First-principles data

0.5 ML O(3-fold hollow)/W(110)-(2×1), S atom (in SH; bonded to H, and to 3 W of the surface) of the adsorbed product of the step H2S → SH* + H* (H2S dissociates at a bond to H), coverage 0.88 per nm² by r²SCAN+rVV10 (remark: the product may have lower forms) → S-H bond distance 1.36 angstrom, shortest S(adsorbate)–W(surface) bond length 2.48 angstrom, d_max(S–W_surf) 2.87 angstrom, vertical distance above the highest heavy atom of the adsorbate-free surface 0.9 angstrom
hydroxylated β-Ga2O3(010) surface with 5.8 terminal and 5.8 bridging OH groups per nm², S atom (in SH; bonded to H, and to Ga of the surface; accepting an H bond from O) of the adsorbed product of the step OH* + H2S → SH* + H2O, coverage 0.73 per nm² by r²SCAN+rVV10 (remark: the product may have lower forms) → S-H bond distance 1.35 angstrom, S(adsorbate)-Ga(surface) bond distance 2.28 angstrom, accepted H-bond length (H···acceptor, O donor) 2.33 angstrom, vertical distance above the highest heavy atom of the adsorbate-free surface 0.2 angstrom
β-Si3N4(10-10) with 4.5 NH2 and 4.5 NH per nm², S atom (in SH; bonded to H, and to Si of the surface; donating an H bond to N) of the adsorbed product of the step NH2* + H2S → SH* + NH3, coverage 0.76 per nm² by r²SCAN+rVV10 (remark: the product may have lower forms) → S-H bond distance 1.39 angstrom, S(adsorbate)-Si(surface) bond distance 2.15 angstrom, H···N distance as donor D in D–H···N 1.74 angstrom, vertical distance above the highest heavy atom of the adsorbate-free surface 0.4 angstrom
surface-hydroxylated anatase TiO2(001) (4.7 OH_t/nm²), S atom (bonded to H and C, and to Ti of the surface) of intact adsorbed MeSH, coverage 0.78 per nm² by r²SCAN+rVV10 (remark: the real surface's full reconstruction is left out) → S-H bond distance 1.34 angstrom, S-C bond distance 1.81 angstrom, S(adsorbate)-Ti(surface) bond distance 2.71 angstrom, vertical distance above the highest heavy atom of the adsorbate-free surface 1.1 angstrom